Simulation summary

When CdBeSe2 (No. 122) is calculated with r2SCAN, the constant-volume specific heat capacity at 298 K is 0.318 J g⁻¹ K⁻¹.
When In2SnTe (No. 122) (at 600 K) is calculated with r²SCAN+rVV10, the 100 × F_cubic/F_harmonic at classical thermal displacements is 29, the percentage share of four-phonon interactions in the scattering of heat-conducting phonons is 33 and the coherences' conductivity κC as a percentage of total lattice thermal conductivity is 7.